Crystal	Symmetry	Case	Theory	Remark	Result
bixbyite diindium trioxide	-	substitutional osmium on the indium site, charge +3, spin 1, on the In site with 6 O at a mean 2.19 Å, about C2 symmetry, nucleus: In with 6 O at 2.13 to 2.41 Å, 3.43 Å from the atom with the most spin, mean of 2 alike	DD-PBE0 on HSE06 geometries	the isotropic part lacks core polarization	¹¹⁵In isotropic hyperfine constant 43.6 MHz; anisotropic ¹¹⁵In hyperfine interaction constant b (A∥ = a + 2b) 1.98 MHz
freestanding HfO2 membrane with (100) faces and 6 cation layers, derived from the polar oIII polymorph (Pca2_1)	-	polarization along c, 1×2 supercell of 51 Å², unpassivated, 2 Nd on Hf sites plus 1 V_O, dopants in the central layers	r2SCAN+rVV10	not checked against measurements; the doped film is only metastable; includes a rearrangement of a face	E_sol, Nd from hexagonal Nd2O3, monoclinic HfO2 given off 0.900 eV per Nd; absolute value of the change in the vacuum potential jump on dopant incorporation 0.77 eV
4H-carborundum	-	substitutional scandium on the silicon site, 4H polytype, charge 0, spin 1/2, on the quasi-cubic site of Si, about Cs symmetry, nucleus: Si with 4 C at 1.86 to 1.89 Å, 4.5 Å from the atom with the most spin, mean of 2 alike	PBEsol on HSE06 geometries	rough, as it's sensitive to the k-mesh; the isotropic part lacks core polarization	isotropic part of the ²⁹Si hyperfine tensor 1.81 MHz; b(²⁹Si) (A∥ = a + 2b) -2.16 MHz
amorphous In-Zn oxide (In:Zn = 5:1)	-	In atom (bonded to 4 O and 1 H; to 5 O without the defect; 2.10 Å from the defect) at an O vacancy holding one H (charge +1; as H on metal; the missing O was bonded to 4 In; nearest metals In at 2.1 Å, In at 2.2 Å, In at 2.2 Å, In at 2.4 Å and In at 3.8 Å)	LAK on r2SCAN geometries	such values missed their lab check, which had only other elements; a learned potential made the glass; includes a lasting rearrangement of the glass	¹¹⁵In C_Q 204 MHz
zinc-blende boron nitride	-	Fe_i migration, path: the lowest for long-range travel, charge 0	HSE	not checked against measurements	activation energy for migration 1.05 eV
m-zirconium(IV) oxide	-	substitutional germanium on the zirconium site complexed with substitutional strontium on the zirconium site, charge -1, spin 1/2, about C1 symmetry, nucleus: Ge with 6 O at 1.85 to 2.05 Å, part of the defect, 2.92 Å from the atom with the most spin	HSE	this charge is never the stable one	nuclear quadrupole coupling constant C_Q of ⁷³Ge 8.97 MHz; asymmetry parameter η 0.48; Voronoi atomic spin population ρ -0.005 electrons; PAW-sphere s spin population of the atom -0.002 electrons; p-projected spin magnetization within the atom's PAW sphere -0.005 electrons
amorphous indium gallium zinc oxide with an atomic ratio of In:Ga:Zn = 1:3:6	-	Ga atom (bonded to 4 O; 2.93 Å from the defect) at an O vacancy holding one H (charge +1; as H on metal; the missing O was bonded to 1 Ga and 3 Zn; nearest metals Zn at 1.8 Å, Zn at 1.8 Å, Zn at 2.7 Å, Zn at 2.9 Å and Ga at 2.9 Å)	r²SCAN	not checked against measurements; a learned potential made the glass; includes a lasting rearrangement of the glass; without the cell's charged background, about 0.2 eV higher per unit of positive charge; with the core hole its sign may differ	initial-state contribution to the Ga 1s binding energy shift from the average over Ga atoms in the defect-free film -0.25 eV; change in the atom's initial-state Ga 1s binding energy on introducing the defect -0.05 eV
OH/H-terminated Ge(100)-(2×1) (one of each per dimer, all OH on the same side of the dimer row)	-	surface O atom (bonded to Ge, and to Zr of the adsorbate; level with the adsorbate-free surface's top heavy atom) beside the adsorbed product of the step O-H* + ZrCp(NMe2)3 → O-Zr(C5H5)(NMe2)2* + HNMe2, adsorption density 0.78 nm⁻²	HSE06 ΔSCF on r2SCAN+rVV10 geometries	its lab check passed, but had no case like this; the product may have lower forms	binding energy E_b of the oxygen 1s level with respect to the vacuum level of the surface without adsorbates (calibrated to one measured line) 534.61 eV
gas-phase proton-transfer reaction BBr2OCH3 + CH3OH → BBr(OCH3)2 + HBr	-	-	transition-state theory with Eckart tunneling on r2SCAN-D4//ωB97X-D3(BJ)	the same calculation in ωB97M-V missed its lab check on rates	log₁₀ of the second-order rate constant (cm³ molecule⁻¹ s⁻¹) in the infinite-pressure limit at 100 °C -14.4; log₁₀ of the second-order rate constant (cm³ molecule⁻¹ s⁻¹) in the infinite-pressure limit at 200 °C -14.5; log₁₀ of the second-order rate constant (cm³ molecule⁻¹ s⁻¹) in the infinite-pressure limit at 300 °C -14.6; log₁₀ of the second-order rate constant (cm³ molecule⁻¹ s⁻¹) in the infinite-pressure limit at 400 °C -14.6
O_i near the interfaces of Hf0.5Zr0.5O2 with a SiO2 interlayer on Si(001)	-	2.8 Å into the amorphous Hf0.5Zr0.5O2 from interface 2, the first interface of SiO2 with Hf0.5Zr0.5O2, bonded to 2 Hf + 1 Zr at charge -2, Fermi level at the VBM of Si, against O2 molecules	HISS	one site in one model; the defect moves or rebonds away from this site; not checked against measurements	formation energy of the -2 charge state -2.12 eV
amorphous indium gallium zinc oxide with an atomic ratio of In:Ga:Zn = 5:1:6	-	O atom (bonded to 2 In, 1 Ga and 1 Zn at 1.84 to 2.22 Å), defect-free quenched configuration #6	r²SCAN	such values missed their lab check; a learned potential made the glass	¹⁷O quadrupolar coupling constant C_Q -3.22 MHz; electric field gradient asymmetry parameter 0.25
amorphous Ga-Zn oxide (Ga:Zn = 2:1)	-	O atom (bonded to 1 Ga and 2 Zn; 2.94 Å from the defect) at an O vacancy (charge +2; the missing O was bonded to 2 Ga and 1 Zn; nearest metals Ga at 1.9 Å, Ga at 2.2 Å, Zn at 2.5 Å, Ga at 3.4 Å and Ga at 3.5 Å)	r²SCAN	not checked against measurements; a learned potential made the glass; without the cell's charged background, about 0.2 eV higher per unit of positive charge; with the core hole its sign may differ	initial-state contribution to the O 1s binding energy shift from the average over O atoms in the defect-free film -0.34 eV; change in the atom's initial-state O 1s binding energy on introducing the defect -0.10 eV
splitting of surface-bound SiH2I2 into adsorbed SiH2I and one iodine adatom on the silicon-terminated (110) face of Mo3Si precovered with 17.0 oxygen atoms per square nanometer	-	slab area 1.35 × 10⁻¹⁴ cm² per cell	harmonic transition-state theory on rev-vdW-DF2	this method missed its lab check on clean surfaces' barriers; the layer has a lower arrangement that the search missed; the surface itself rearranges; counts from the reactant's rearranged layer; the top may be too high, as its layer is in a higher form than the reactant's; the search may have missed a lower arrangement of the layer; may include a further rebuilding of the surface; any barrier to entering the layer is left out; only an estimate, as no saddle converged	decadic logarithm of the reactive sticking coefficient at 300 °C in the absence of blocking by the layer -5.0
TiAlN2 (titanium aluminum nitride)	I4_1/amd, #141	Br_i migration, at the energy minimum Br displaces one N atom and sits on its lattice site	r2SCAN+rVV10 on rescaled r2SCAN geometries	not checked against measurements; the small cell strains the interstitial, raising its energy; the small cell strains the saddle, raising its energy; a lower path may have been missed; by separate channels that join only at a higher energy	diffusion barrier in the (001) plane without zero-point correction 4.15 eV; diffusion barrier in the (001) plane with r2SCAN zero-point correction 4.15 eV
bare monoclinic HfO2(-111)	-	C atom (in C2F3O2; bonded to 2 O and C) of reacted CF3COOH (split into C2F3O2 (on Hf) and H (on O)), coverage 0.76 per nm²	PBEsol ΔSCF on r2SCAN+rVV10 geometries	not checked against measurements; other products may be lower; less sure, as electrons probably drifted into a level that the hole pulls down	C 1s core-level shift with respect to C bound to 2 O and another C in gaseous CF3COOH -2.18 eV
c-elemental silicon	-	substitutional gold impurity complexed with sodium at an interstitial site, charge +1, spin 1/2, about Cs symmetry, nucleus: Na with 9 Si at 2.52 to 2.84 Å and 1 Au at 2.68 Å, part of the defect, 4.47 Å from the atom with the most spin	PBEsol on HSE06 geometries	the ground state is unsure	C_Q(²³Na) -0.68 MHz; Voronoi atomic spin population ρ 0.005 electrons
wurtzite aluminium nitride	P6_3mc, #186	substitutional vanadium on the aluminum site, charge 0, spin 1, about C3v symmetry, nucleus: Al with 4 N at 1.88 to 1.90 Å, 3.13 Å from the atom with the most spin, mean of 6 alike	HSE	the isotropic part lacks core polarization	²⁷Al principal hyperfine constant A_ii (smallest in magnitude) 6.61 MHz; intermediate-magnitude principal value of the ²⁷Al hyperfine tensor 6.78 MHz; aluminum-27 A-tensor principal value with the largest magnitude 9.19 MHz
the reaction CH3N(C)CH2C(CH3)O* → CH3N(C)CH2C(CH2)O* + H* on Ni(111)	-	-	harmonic transition-state theory on r2SCAN+rVV10//rev-vdW-DF2	the same calculation in rev-vdW-DF2 missed its lab check on barriers	log10 k_f(200 °C) in s⁻¹ 7.8; log10 k_f(300 °C) in s⁻¹ 8.7; log10 k_f(400 °C) in s⁻¹ 9.4; log10 of the backward rate constant in site⁻¹ s⁻¹ at 300 °C and unit coverages 3.6
fluorite calcium difluoride	-	Al_i migration, path: the lowest for long-range travel, charge +1	HSE	not checked against measurements	activation energy for migration 1.14 eV
the aqueous reaction SiF3(N(CH3)2) + H2O → CH3(NHCH3) + SiF3(OH)	-	undissociated molecules at 1 mol/L in pure water, no explicit solvent	ωB97M-V/SMD//B3LYP-D4	checked against only a few measurements	change in Gibbs energy on reaction at 25 °C -48.0 kJ/mol; ΔE_elec of reaction -35.3 kJ/mol
α-quartz SiO2	P3221	S on O's site next to interstitial H, charge 0, spin 1/2, about C1 symmetry, nucleus: S with 2 Si at 2.08 to 2.09 Å and 1 H at 2.21 Å, part of the defect, 2.21 Å from the atom with the most spin	DD-PBE0 on HSE06 geometries	this charge is never the stable one; the isotropic part lacks core polarization	³³S Fermi contact hyperfine coupling 30.2 MHz; anisotropic ³³S hyperfine parameter b (A∥ = a + 2b) 15.6 MHz
zinc-blende InP	F-43m	Be on In's site next to a vacancy of P, charge +2, C3v symmetry, local vibrational mode: the 3rd highest of 4 found about its light atoms, in a phonon gap	r²SCAN	its lab check passed, but had no case like this; the defect has a further local mode, which wasn't calculated; further local modes may be missing	harmonic frequency ω 257 cm^-1; harmonic frequency calculated in the 64-atom host supercell with one k-point 259 cm^-1
MgO	Fm-3m	F on O's site next to N on O's site, charge +1, spin 1/2, about C2 symmetry, nucleus: O with 6 Mg at 2.08 to 2.15 Å, 2.92 Å from the atom with the most spin, mean of 2 alike	HSE	-	¹⁷O principal hyperfine coupling constant (smallest in magnitude) -2.43 MHz; ¹⁷O A-tensor eigenvalue of intermediate magnitude -2.44 MHz; oxygen-17 hyperfine interaction tensor eigenvalue farthest from zero -18.6 MHz; core-polarization contribution to the ¹⁷O isotropic hyperfine coupling constant 4.27 MHz
wurtzite AlN doped with 33.3% Y on the cation sites	-	(0001) layer under equibiaxial strain of -1%, one Al32Y16N48 special quasi-random cell, domain-wall-free polarity inversion through the h-BN-like layered structure	r2SCAN+rVV10	this method missed its lab check; real films switch at far lower fields	forward intrinsic coercive field (maximum-slope estimate from the switching path) 34.6 MV/cm; theoretical intrinsic coercivity from the steepest slope of the polarization-reversal path, backward 35.0 MV/cm
a single Os adatom on TiN(111), with a full layer of O in the places of the next N	-	-	rev-vdW-DF2	the same calculation in r2SCAN+rVV10 missed its lab check on barriers; the adatom is metastable, as it's lower once it enters or rearranges the surface; an idealized termination	activation energy for adatom hopping along the easiest direction 0.911 eV
Ge–Si bond oxidation in Ge(SiH3)2(OH)-SiH3 (SiGe cluster model) by aqueous H2O2	-	microsolvated by 3 additional H2O, etchant at 1 M, multistep oxidative route, not the lowest identified	r2SCAN-D4/SMD//B3LYP-D4	this method missed its lab check; rough, as a constrained structure stands in for a saddle; ωB97M-V's barriers for Ge and SiGe are far above those from measured etch rates	Gibbs free energy of activation ΔG‡ at 25 °C for the greatest climb from the reactants or any previously reached minimum 66.9 kJ/mol
amorphous In-Ga oxide (In:Ga = 1:1)	-	In atom (bonded to 6 O at 2.12 to 2.32 Å), defect-free, quenched sample 8	HSE06 on r2SCAN geometries	such values missed their lab check, which had only other elements; a learned potential made the glass	¹¹⁵In C_Q 200 MHz
gaseous Al(iPr)Cl	-	name: chloro(isopropyl)aluminium	binary-encounter-Bethe (BEB) theory on G0W0 levels//ωB97X-D3(BJ)	not checked against measurements	total ionisation cross section σ_ion for 8 eV electrons 0.0215 Å²; total ionisation cross section σ_ion for 10 eV electrons 0.356 Å²; total ionisation cross section σ_ion for 12 eV electrons 0.937 Å²; total ionisation cross section σ_ion for 15 eV electrons 2.94 Å²; total ionisation cross section σ_ion for 20 eV electrons 6.80 Å²; total ionisation cross section σ_ion for 30 eV electrons 11.9 Å²
gas-phase abstraction Cu(P(CH3)3)(acac) + Cl → Cu(CH3C(O)CHC(CH2)O)(P(CH3)3) + HCl	-	acac: acetylacetonate	ωB97M-V//ωB97X-D3(BJ)	this method missed its lab check on activation energies	H(TS) − H(separated reactants) at 298 K on the doublet (S = 1/2) surface -19.1 kJ/mol
gas-phase proton-transfer reaction Ta(CH3)3Cl2 + HI → Ta(CH3)2Cl2I + CH4	-	-	ωB97X-D3(BJ)	-	ΔS‡(298 K, 1 bar) relative to separated reactants on the singlet surface -157.8 J/(mol K); zero-point energy correction to the activation enthalpy from separated reactants (singlet pathway) 5.7 kJ/mol
P21/c HfO2 with 6.25% of the cations replaced by Y and 6.25% by Nb	-	in-plane cell vectors of the polar phase's (001) plane scaled by +2% biaxial strain, own orientation of lowest energy, one special quasi-random Hf28Y2Nb2O64 cell	r²SCAN	not checked against measurements	total energy difference with respect to the Pca2_1 ferroelectric film -84.3 meV per formula unit
aluminium antimonide	F-43m, #216	under uniaxial tension along [111], all other stress components relaxed	r²SCAN	-	relative change in volume ΔV/V_0 under 1% tensile strain 0.6 %; relative change in volume ΔV/V_0 under 2.5% tensile strain 1.5 %; relative change in volume ΔV/V_0 under 5% tensile strain 3.1 %; relative change in volume ΔV/V_0 under 7.5% tensile strain 4.9 %; relative change in volume ΔV/V_0 under 10% tensile strain 6.7 %; relative change in volume ΔV/V_0 under 12.5% tensile strain 8.7 %